Simulation summary

When Hf2FeP in P21/m is calculated with DFT (r2SCAN), the largest spin moment within a sphere is 1.88 μB.
We ran DFT (r2SCAN) on CoAl6Ge2 in P-62m and found that its interband ε2 (3 eV) is 40 and its interband ε2 (5 eV) is 6.8.
When Rb3SbO3Se in R3c is calculated with r2SCAN+rVV10, the energy above hull is 68 meV/atom, the cohesive energy is 3.60 eV/atom, the density is 4.10 g/cm³ and the formation energy with spin-orbit coupling is -1.528 eV/atom.
When Sr8IrAu2 in C2/m is calculated with r2SCAN+rVV10, the volume is 42.2 Å³/atom.
When V4WCr3 in Pmmm is calculated with DFT (r2SCAN), the interband ε2 (3 eV) is 28 and the interband ε2 (5 eV) is 11.
When SrSi in Cmcm is calculated with DFT (r2SCAN), the unscreened plasma energy of free electrons is 2.26 eV, the least unscreened plasma energy over polarisations is 1.54 eV, the lowest plasmon is 12.31 eV, the sunlight absorbed by an opaque piece is 64 %, the daylight through a 10 nm film is 39 % and the width of hyperbolic range is 0.00 eV.
When Zr2AlSi in P21/m is calculated with DFT (r2SCAN), the nearest neighbours (Al–Si) is 2.50 Å and the nearest neighbours (Zr–Si) is 2.76 Å.
We ran r2SCAN+rVV10 on Y8GeTe3S3 in R-3m and found that its states at Fermi level with spin-orbit coupling is 0.40 per eV per atom.
We ran DFT (r2SCAN) on Ag2Nb3AsS6 in Amm2 and found that its interband ε2 (0.5 eV) is 22, its interband ε2 (0.75 eV) is 10, its interband ε2 (1 eV) is 5.2, its interband ε2 (1.25 eV) is 2.3, its interband ε2 (1.5 eV) is 0.74 and its interband ε2 (2 eV) is 8.0.
When PaPuV2O8 in P1 is calculated with hybrid DFT (HSE06), the calculated least direct gap is 1.24 eV.
We ran r2SCAN+U on Fe4O5F3 in P-1 and found that its energy of formation is -1.86 eV/atom.
When Y2AuIn in P4/mmm is calculated with DFT (r2SCAN), the unscreened plasma energy of free electrons is 4.36 eV, the least unscreened plasma energy over polarisations is 4.24 eV, the lowest plasmon is 12.04 eV, the plasmonic quality −ε1/ε2 at 633 nm is 0.07, the sunlight absorbed by an opaque piece is 44 % and the daylight through a 10 nm film is 27 %.